DFT results

PET-OMat-S (machine-learned potential) predicts that Pb_Mg in tetragonal MnMgP (P4/nmm) (1 out of 8) has an energy of substitution of 2.02 eV. GGA-PBEsol gives Sn_As (site 1 of 5) in monoclinic Al3In4P2As5 (Cm) (1 out of 15) an energy of substitution of 1.80 eV. GGA-PBEsol predicts that Fe substituting for Rh (next to 7 Mg, 6 Rh and 1 V) in Mg3VRh4 (R-3m) (1 in 16) has an energy of substitution of 1.63 eV. GGA-PBEsol predicts that Cr_V (site 2 of 4) in monoclinic V4CaO10 (Pm) (1 out of 8) (remark: doubtful: the cell isn't fully relaxed) has an energy of substitution of 2.03 eV.